{"compound": "OH/H-terminated GaN(10-10) (OH on every top Ga, H on every top N) with 2.0 OH nm⁻² exchanged for F", "system": "surface area of 0.99 nm² per cell", "method": "HSE06//r²SCAN+rVV10", "highest occupied state of the slab's upper half relative to the vacuum level [eV]": -7.58, "lowest empty level of the top half of the slab, measured from vacuum [eV]": -3.75}
{"compound": "hydroxylated β-Ga2O3(010) (5.8 terminal and 5.8 bridging OH/nm²) after adsorption of 2.9 HF/nm²", "system": "surface area of 1.37 nm² per cell", "method": "HSE06//r²SCAN+rVV10", "remark": "the starting surface has a lower form", "highest occupied state of the slab's upper half relative to the vacuum level [eV]": -7.82, "lowest empty level of the top half of the slab, measured from vacuum [eV]": -3.07}
{"compound": "initially bare Cu2O(111), after adsorbing 2.4 HBr per nm²", "system": "1.24 nm² cell", "method": "HSE06//r²SCAN+rVV10", "remark": "a rebuilt layer, which a real surface needn't reach", "highest occupied state of the slab's upper half relative to the vacuum level [eV]": -5.92, "lowest empty level of the top half of the slab, measured from vacuum [eV]": -5.45}
{"compound": "pristine rutile GeO2(110) after adsorption of 2.8 HCl/nm²", "system": "surface area of 1.07 nm² per cell", "method": "r²SCAN+rVV10", "remark": "sensitive to the slab's thickness", "highest occupied state of the slab's upper half relative to the vacuum level [eV]": -8.24, "lowest empty level of the top half of the slab, measured from vacuum [eV]": -5.00}
{"compound": "diamond(111), with one H on each top C atom, after replacing 18.3 H per nm² by Cl", "system": "surface area of 0.88 nm² per cell", "method": "HSE06//r²SCAN+rVV10", "remark": "a rebuilt layer, which a real surface needn't reach; r2SCAN+rVV10 missed its lab check on level shifts", "highest occupied state of the slab's upper half relative to the vacuum level [eV]": -6.39, "lowest empty level of the top half of the slab, measured from vacuum [eV]": -5.05}
{"compound": "H-passivated Ge(111), one H per top Ge, with 21.7 nm⁻² O added by adsorption", "system": "surface area of 1.25 nm² per cell", "method": "r²SCAN+rVV10", "remark": "a rebuilt layer, which a real surface needn't reach; this method missed its lab check on level shifts", "highest occupied state of the slab's upper half relative to the vacuum level [eV]": -6.31, "lowest empty level of the top half of the slab, measured from vacuum [eV]": -5.07}
{"compound": "(2×1)-reconstructed Si(100) with one Br on every dimer atom after Br→F exchange of 5.1 per nm²", "system": "surface area of 1.18 nm² per cell", "method": "r²SCAN+rVV10", "remark": "this method missed its lab check on level shifts", "highest occupied state of the slab's upper half relative to the vacuum level [eV]": -6.45, "lowest empty level of the top half of the slab, measured from vacuum [eV]": -5.21}
{"compound": "initially bare β-Si3N4(10-10), after replacing 1.5 N per nm² by 3 Br each", "system": "1.32 nm² cell", "method": "r²SCAN+rVV10", "remark": "a rebuilt layer, which a real surface needn't reach", "highest occupied state of the slab's upper half relative to the vacuum level [eV]": -6.14, "lowest empty level of the top half of the slab, measured from vacuum [eV]": -3.01}
{"compound": "4H-SiC(0001), with one H on each top Si atom, after replacing 12.2 H per nm² by I", "system": "0.98 nm² cell", "method": "HSE06//r²SCAN+rVV10", "remark": "a rebuilt layer, which a real surface needn't reach; on the hexagonally stacked one of this polytype's two terraces; r2SCAN+rVV10 missed its lab check on level shifts", "highest occupied state of the slab's upper half relative to the vacuum level [eV]": -6.10, "lowest empty level of the top half of the slab, measured from vacuum [eV]": -4.83}